Calculated properties

When As on Ge's site next to P on Ge's site in diamond-cubic Ge (Fd-3m) (at the measured lattice, charge 0, atom: Ge with 1 P at 2.33 Å and 3 Ge at 2.44 to 2.46 Å, 2.3 Å from the defect) is calculated with r²SCAN ΔSCF (remark: such values missed their lab check; one k-point can split like atoms by about 0.3 eV), the binding-energy shift of the Ge 2p photoemission peak from its position in the defect-free material is 0.13 eV, the initial-state contribution to the Ge 2p core-level shift relative to the perfect crystal is 0.12 eV and the ΔEB(Ge 2p) due to final-state effects (vs. the pristine host) is 0.01 eV.